{"compound": "regular O atom (as a self-trapping site) near the interface of amorphous HfO2 on amorphous InGaZn4O7", "system": "within a-HfO2, 3.7 Å beyond interface 1, first shell of 2 Hf", "method": "TASK", "remark": "one site in one model; a metastable level in HSE06; the glass itself may hold the carrier; the same calculation in HSE06 missed its lab check", "E(+2/+1) − EV, with EV of amorphous InGaZn4O7 [eV]": 0.03, "E(+1/0) − EV, with EV of amorphous InGaZn4O7 [eV]": 0.09}